According to PBEsol, the As_Si defect in ScCu2Si (Cmcm) (1 in 8) has a substitutional energy of -0.25 eV.
At the PBEsol level, Y2Au2ZnHg2 (Cm) shows an atomic volume of 20.9 A^3/atom.
At the WC level, the (001) surface of Mg2NF (I41/amd) (7.5 Å film) shows an ionization potential of 4.02 eV.
According to vdW-DF2, the F_O defect in Zr3O (P6_322) (1 in 6) has a density of states N(E) averaged over approximately EF ± 0.4 eV of 0.746 states/eV per atom.